When a C atom (in C6H19HfN4; bonded to 3 H and C; one of 2 alike) of the adsorbed product of the step N-Hf(NEtMe)3* + N2H4 → N-Hf(NEtMe)2(NHNH2)* + HNEtMe (earlier: Hf(NEtMe)4 binds at N-H and loses NEtMe as HNEtMe) on β-Si3N4(0001) surface with 6.0 NH2 and 6.0 NH groups per nm² (θ = 0.67 nm⁻²) is calculated with HSE06 ΔSCF on r2SCAN+rVV10 geometries (remark: its lab check passed, but had no case like this; the product may have lower forms), the C 1s core-level binding energy (CLBE, from the surface's pre-adsorption vacuum level, aligned to one measured peak) is 288.62 eV. When the reaction [C8H17S]* + Ru(EtCp)2 → EtCp* + [C8H17S]Ru(EtCp) (Ru(EtCp)2 = bis(ethylcyclopentadienyl)ruthenium) at a full inhibitor layer of 1-octanethiol (bound by OctSH → C8H17S* + ½ H2; 6.1 per nm²) on clean Cu(111) (surface cell area 1.48 nm²) is calculated with optB88-vdW//r2SCAN+rVV10 (remark: not checked against measurements; an inhibitor lifts off the surface, over an unknown barrier; from a constrained structure, not a true saddle), the ETS − E(separated reactants) is 8.21 eV and the activation energy Ea referenced to the adsorbed state is 8.87 eV. We ran PBE0-D3(BJ) on r2SCAN+rVV10 geometries on the reaction Si-O + HF → Si-F + H-O of one molecule with one Si-O bond in amorphous SiOₓ with x = 1.5 (modelled as Si44O66) (at one 1.64 Å bond picked as typical, with the attacked Si bonded to 4 O, and the leaving O to 2 Si at an angle of 124° to the bond) (remark: the same calculation in r2SCAN+rVV10 missed its lab check on reaction energies; the glass is a bond-switching model) and found that its reaction energy relative to the gas-phase molecule and the pristine glass (negative = exothermic) is 0.41 eV. When a Ga atom (neighbours O at 1.80, 1.86 and 1.87 Å; H at 1.70 Å; nearest metal In at 2.95 Å; 1.7 Å from the defect) at an O vacancy holding one H (charge +1; as H on metal; the missing O was bonded to 2 In, 1 Ga and 1 Zn; nearest metals Ga at 2.0 Å, In at 2.3 Å, In at 2.5 Å, Zn at 2.5 Å and In at 3.4 Å) in amorphous mixed oxide of indium, gallium and zinc in the atomic proportions 5:1:3 is calculated with r2SCAN (remark: not checked against measurements; a learned potential made the glass; without the cell's charged background, about 0.2 eV higher per unit of positive charge; with the core hole its sign may differ), the Ga 1s binding energy shift in the initial-state approximation, relative to the Ga mean in the pristine film is 0.45 eV and the initial-state gallium 1s core-electron binding energy minus that of the same atom without the defect is 0.26 eV. We ran RPBE//r2SCAN+rVV10 on the reaction Ga(OH)* + F* + H2O(g) → Ga(OH)2* + HF(g) at a top Ga atom (originally bonded to 3 F and 2 O) on fluorinated β-Ga2O3(010), θ(F) = 11.6 nm⁻² (1.37 nm² supercell) (remark: not checked against measurements; the surface is metastable, as it has a lower form) and found that its ligand-uptake reaction energy is 0.02 eV. When adsorbed Mo(c-CCHCHCHCH)(CH2CHCH2)(CO)2 on Mo(321) is calculated with rev-vdW-DF2, the Bader net charge Q_ads is -3.80 e, the adsorbate-induced work function change, one adsorbate per 1.67 nm² is -0.44 eV and the highest harmonic vibrational frequency of the adsorbate is 3105 cm⁻¹. We ran r2SCAN on a vacancy of O in cubic Sc2O3 (space group Ia-3) (in its lowest form at each charge) (remark: not checked against measurements) and found that its relaxation volume in charge state +2 with the Fermi level at the valence band maximum is 3.2 Å3, its relaxation volume in charge state +2 with the Fermi level at the conduction band minimum is 5.8 Å3, its lower bound over defect orientations of the formation energy change per unit tensile biaxial strain in the (001) plane, charge +2, Fermi level at VBM is -45 meV/%, its largest (most positive) strain derivative of the formation energy among defect orientations, (001) biaxial tension, charge state +2, Fermi level at the valence band maximum is -35 meV/%, its lowest slope of formation energy vs. tensile strain among defect orientations, uniaxial stress along [110], charge +2, Fermi level at the valence band maximum is -47 meV/% and its formation energy change per unit tensile strain under [110] uniaxial stress, highest value over orientations, q = +2, EF at the valence band maximum is 17 meV/%. When a tantalum interstitial (Ta_i) in baddeleyite-type hafnia (at the lowest point of the migration energy curve) is calculated with PBEsol (remark: a rival form or path lies close; not checked against measurements), the relaxation volume in charge state +2 with the Fermi level at the valence band maximum is 14.5 Å3 and the relaxation volume in charge state +2 with the Fermi level at the conduction band minimum is 17.4 Å3. We ran transition-state theory on rev-vdW-DF2//r2SCAN+rVV10 on the reaction [C2H5O]* + MoO2Cl2 → Cl* + [C2H5O]MoO2Cl at a full inhibitor layer of ethanol (bound by EtOH + OH* → C2H5O* + H2O; 4.1 per nm²) on amorphous TiO2 surface with an OH density of 4.1 nm⁻² (cell footprint 1.46 nm², gas pressure set to 10 Pa) (remark: not checked against measurements; no saddle was found; one patch of a glass that a learned potential made; the products lie above the transition state; with estimated vibrations) and found that its log10 of the fraction of impinging molecules that react at 400 °C is -0.1. We ran HSE06 ΔSCF on r2SCAN geometries on a Zn atom (with a share of the trapped electrons; neighbours O at 1.93, 1.97 and 2.10 Å; nearest metal Zn at 2.44 Å; 2.42 Å from the defect) at interstitial H (charge -1; as a hydroxyl; nearest metals Ga at 2.4 Å, Zn at 2.4 Å, Zn at 2.7 Å, Zn at 3.1 Å and Zn at 3.2 Å) in amorphous oxide of Ga and Zn in the atomic ratio 1:1 (remark: not checked against measurements; a learned potential made the glass; metals trap two of the electrons, and in HSE06 such forms are almost never as stable as charge +1; includes a lasting rearrangement of the glass; without the cell's charged background, about 0.2 eV higher per unit of positive charge) and found that its Zn 2p chemical shift in binding energy, referenced to the average of all Zn sites in the defect-free film is 0.33 eV. We ran rev-vdW-DF2 on TaCp(CO)2 adsorbed on Al-terminated Al3Ta(110) (remark: some starts fell apart, so it may be short-lived) and found that its minimum adsorbate–surface Ta–Al distance is 2.82 angstrom, its shortest Ta(adsorbate)–Ta(surface) bond length is 3.37 angstrom, its minimum adsorbate–surface C–Al distance is 2.38 angstrom, its minimum adsorbate–surface O–Al distance is 1.94 angstrom, its maximum Ta–C bond distance in the adsorbate is 2.52 angstrom and its maximum C-C bond length within the adsorbate is 1.43 angstrom. We ran B2GP-PLYP-D3(BJ)//ωB97X-D3(BJ) on the gas-phase dissociative ionization e⁻ + SiMe2(nPr) → SiMe2⁺ + nPr + 2 e⁻ (remark: not checked against measurements) and found that its thermochemical onset at 0 K is 10.17 eV. When a free-standing 0.62 nm diameter [001] nanowire of PtSi (space group Pnma) (12 atoms per repeat, as Pt6Si6) is calculated with RPBE on rescaled r2SCAN geometries (remark: partly reconstructed from the ideal cut), the electronic DOS per atom at the Fermi energy (smearing applied, Fermi energy in the bandgap) is 0.146 states/(eV atom). We ran PBE0-D3(BJ)//ωB97X-D3(BJ) on the gas-phase dissociative electron attachment e⁻ + MoCl(CO)5 → Mo(CO)5⁻ + Cl (remark: not checked against measurements) and found that its thermochemical onset at 0 K is 0.57 eV. We ran PBEsol + Landauer transport on the N impurity in a Σ7 [-111](321) symmetric tilt boundary of FCC Rh (interstitial site, solute coverage 1.23 atoms/nm²) (remark: the same calculation in r2SCAN missed its lab check on pure metals' clean boundaries; may not be converged) and found that its change in specific resistance relative to the clean grain boundary is -0.005 fΩ m², its areal resistance is 0.501 fΩ m², its electron reflection coefficient R (mean) is 53.5 % and its Landauer G/A is 1.067 ×10¹⁵ S/m². We ran optB88-vdW//rev-vdW-DF2 on atomic H adsorbed on N-terminated ε-TaN(10-11) (remark: the same calculation in rev-vdW-DF2 missed its lab check) and found that its formation energy relative to H2(g) is -0.95 eV. We ran r2SCAN-D4//ωB97X-D3(BJ) on the gas-phase dissociation iPrOH → iPr + OH (parent molecule: isopropanol) (remark: not checked against measurements) and found that its bond dissociation energy D_0 is 3.71 eV. When a Ni atom (in C3NiO3; bonded to 3 C, and to Si and 2 Ni of the surface) of reacted Ni(CO)4 (split into C3NiO3 (on Ni and Si) and CO (on Ni)) on bare Pnma-NiSi(010) (shortest cell edge along b) (θ = 0.89 nm⁻²) is calculated with RPBE ΔSCF on r2SCAN+rVV10 geometries (remark: its lab check passed, but had no case like this; the thin slab distorts; the surface is metastable, as it has a lower form; other products may be lower; less sure for a transition metal in a compound), the Ni 2p3/2 CLS relative to the substrate component is 0.48 eV. We ran HSE06 ΔSCF on an O atom (bonded to 3 Hf at 2.08 to 2.10 Å; 5.4 Å into the amorphous HfO2 from the interface) in a stack of HfO2 on InGaZn4O7 (both amorphous) (remark: atoms' shifts narrowly missed their lab check; one small model of the interface; includes this model's interface dipole) and found that its O 1s binding energy shift relative to the average inside the amorphous InGaZn4O7 is -0.47 eV. When an O atom (bonded to C and Si) of intact adsorbed Si(OEt)4 on bare (110) face of RuAl (θ = 1.00 nm⁻²) is calculated with PBEsol ΔSCF on r2SCAN+rVV10 geometries (remark: not checked against measurements; at best metastable, as a reacted form is lower), the core-level O 1s binding-energy shift (relative to O bonded to C and Si in gaseous Si(OEt)4, after adding the adsorbate-free surface's work function) is -1.03 eV. We ran CCSD(T)//ωB97X-D3(BJ) on the gas-phase dissociation GeOBr → GeBr + O (remark: not checked against measurements) and found that its bond dissociation energy D_0 is 4.11 eV. We ran r2SCAN on an O atom (bonded to 1 In and 3 Zn; 3.08 Å from the defect) at an O vacancy holding one H (charge +1; as H on metal; the missing O was bonded to 1 In, 1 Ga and 2 Zn; nearest metals Ga at 1.8 Å, Zn at 2.0 Å, In at 2.1 Å, Zn at 2.7 Å and Zn at 3.0 Å) in amorphous mixed oxide of indium, gallium and zinc in the atomic proportions 5:1:6 (remark: such values missed their lab check; a learned potential made the glass) and found that its ¹⁷O quadrupole coupling constant (C_Q) is 4.02 MHz and its quadrupolar asymmetry parameter ηQ is 0.59. When the reaction MoO2Cl2 → MoO2Cl* + Cl* at a full inhibitor layer of aniline (bound by aniline + OH* → C6H6N* + H2O; 4.3 per nm²) on amorphous InGaZnO4 surface with an OH density of 6.9 nm⁻² (surface cell area 1.16 nm²) is calculated with optB88-vdW//r2SCAN+rVV10 (remark: not checked against measurements; one patch of a glass that a learned potential made; the slab has a lower form), the ΔE_rxn (separated reactants → adsorbed products) is -0.68 eV. We ran harmonic transition-state theory on rev-vdW-DF2 on the reaction Mo((CH3)3CN)2* → Mo((CH3)3CN)* + (CH3)3CN* on Si-terminated tetragonal MoSi2(112) (remark: this method missed its lab check on barriers; the saddle has no imaginary mode on a rigid slab; a much lower path may exist) and found that its log10(kf/s⁻¹) at 200 °C is -0.8, its log10(kf/s⁻¹) at 300 °C is 1.5, its log10(kf/s⁻¹) at 400 °C is 3.1 and its common logarithm of the rate constant of the back reaction in s⁻¹ per site, at 300 °C and unit coverages is -0.3.